crystal	space group	case	theory	mean atomic volume [Å^3/atom]
Co$_3$NiGe$_3$Si	#146	-1.6% biaxial strain parallel to (10$\bar{1}$0)	DFT (PBEsol)	11.5